First-principles data

Al$_{8}$SbAs$_{7}$ [F$\bar{4}$3m], O in an interstitial position, chemically ordered alloy / DD-RSH-CAM (remark: a lower state may be missing; may be too deep; this method missed its lab check) / charge-state transition level (2-/-) referenced to the VBM: 0.84 eV / charge-state transition level (2-/-) under the CBM: 0.94 eV
AuAl$_{2}$ (purple plague) [Fm$\bar{3}$m], isolated 1.73 nm thick (111) slab, 15 atomic planes, Al termination top and bottom, bulk-truncated d$_{12}$(Al–Au) = 0.87 Å, 300 K, I ∥ [1$\bar{2}$1] / PBEsol on rescaled r²SCAN geometries (remark: not checked against measurements) / ballistic conductance per unit width: 14.1 G₀/nm / area-specific ballistic conductance G$_{bal}$/A: 0.629 ×10¹⁵ S/m² / ballistic conductance per unit area relative to bulk: 0.843 / conductivity ratio σ/σ$_{bulk}$ assuming equal, constant relaxation times: 0.694
ZnO (zinc oxide), pair made of a N-on-O substitution and a S-on-O substitution, charge +2, C1 symmetry, local vibrational mode: the 3rd highest of 4, mainly a stretch of Zn-S, in a phonon gap / r2SCAN meta-GGA (remark: its lab check passed, but had no case like this) / harmonic vibrational frequency: 315 cm-1 / harmonic frequency ω with nitrogen-15 substituted for the defect's nitrogen-14 atom: 314 cm-1 / harmonic frequency with ³⁴S substituted for the defect's ³²S: 309 cm-1
one Pt atom adsorbed on Si(111) with each topmost Si atom capped by a single H / transition-state theory on rev-vdW-DF2 with r²SCAN+rVV10's prefactor (remark: the same calculation in r2SCAN+rVV10 missed its lab check on barriers; it lies within the top layers, so is no ordinary adatom; the saddle lies beneath the surface) / site-to-site jump frequency per path along the easiest direction at 25 °C: 700000 s⁻¹ / site-to-site jump frequency per path along the easiest direction at 100 °C: 1.5e+07 s⁻¹ / site-to-site jump frequency per path along the easiest direction at 250 °C: 5e+08 s⁻¹ / site-to-site jump frequency per path along the easiest direction at 400 °C: 3.5e+09 s⁻¹
MgZnSe$_{2}$ [P$\bar{4}$m2], B-on-Zn substitution, chemically ordered alloy / r²SCAN+rVV10 with HSE06 band edges (remark: a charge may not be stable; a further charge may be stable; this method missed its lab check) / most positive stable charge state: 1 e / lowest stable charge state: -1 e
hydroxylated (001) surface of monoclinic HfO$_{2}$ with 7.6 bridging OH groups per nm², N atom (in C2H6HfN; bonded to 2 C and Hf) of the adsorbed product of the step O-H* + (O)2Hf(NMe2)2* → (O)3Hf(NMe2)* + HNMe2 (earlier: Hf(NMe2)4 binds at O-H and loses NMe2 as HNMe2, then the grafted group loses NMe2 as HNMe2 to another O-H), surface concentration Γ = 0.95 nm⁻² / r²SCAN ΔSCF on r²SCAN+rVV10 geometries (remark: not checked against measurements; the product may have lower forms) / core-level shift (CLS) of N 1s referenced to the N atom with 2 C and one Hf as nearest neighbors in an isolated Hf(NMe2)4 molecule: -0.61 eV / N 1s core-level shift in the initial-state approximation, referenced to N bonded to 2 C and Hf in gas-phase Hf[N(CH3)2]4: 0.20 eV / ΔBE_final-state(N 1s) vs. N bonded to 2 C and Hf in Hf(NMe2)4(g): -0.81 eV
bare rutile GeO$_{2}$(110), ordered monolayer of the thiol C18H38S (R-SH → RS* + H*, R = octadecyl, H* on a surface anion), 3.74 × 10¹⁴ molecules/cm², 2 per cell / r²SCAN+rVV10 on rev-vdW-DF2 geometries (remark: this kind of calculation missed its lab check; sensitive to the slab's thickness; such changes were mostly too negative) / ΔΦ (vacuum level shift, no band bending): -1.84 eV
Mo diffusion along the Σ5 (310)[001] symmetric tilt grain boundary in fcc Rh / GGA-PBEsol (remark: the same calculation in r2SCAN missed its lab check) / Q = E$_{f}$ + E$_{m}$ along [001] (E$_{f}$ = 0 if no defect must form): 1.68 eV / Q = E$_{f}$ + E$_{m}$ along [1$\bar{3}$0] (E$_{f}$ = 0 if no defect must form): 1.83 eV / activation energy in the easiest direction minus the bulk value: -2.55 eV / lowest grain-boundary diffusion activation energy relative to bulk, including the segregation energy: -2.75 eV
HfS$_{2}$ (hafnium disulfide) [P$\bar{3}$m1], 1T polytype, uniaxial tension along [10$\bar{1}$0], all other stress components relaxed / optB88-vdW (remark: the same calculation in r2SCAN+rVV10 missed its lab check; in r2SCAN+rVV10 an instability sets in before the peak) / ideal tensile strength (ITS, first local maximum in true stress): 16.7 GPa
anatase TiO$_{2}$ (I41/amd) with a 1.56% Cl fraction on the O sublattice (9.1×10²⁰ cm⁻³), periodic array of neutral dopants, undoped r2SCAN lattice, site symmetry m, no SOC / r2SCAN meta-GGA (remark: not checked against measurements; another form is close in energy, and other methods may prefer it) / Fermi velocity relative to that of the undoped band, corrected for supercell zone folding: 0.93 / retained spectral weight (unfolded band, Fermi surface): 92 % / Cl contribution to the band at the Fermi level: 0.1 % / wavefunction weight of the undoped band on the replaced atom at k$_{F}$: 0.1 %
bare Ir(111), ordered monolayer of the alkyne C12H5F17 (R-C≡CH → RCC* + ½ H2, R = 1H,1H,2H,2H-perfluorodecyl), 3.14 molecules per nm², 2 per cell / r²SCAN+rVV10 on rev-vdW-DF2 geometries (remark: not checked against measurements) / work function of the surface without the monolayer: 5.65 eV
ZrCl$_{4}$ on TiN(111) capped by 1 ML F in the N lattice sites of the next layer, coverage 1.08 per nm², reacted: split into ZrCl3 (on F) and Cl (on Ti), 1 Zr-Cl bond opened / vdW-DF2 (remark: not checked against measurements; an idealized termination; other products may be lower) / reactive adsorption energy relative to the gas-phase molecule (negative = exothermic): -0.21 eV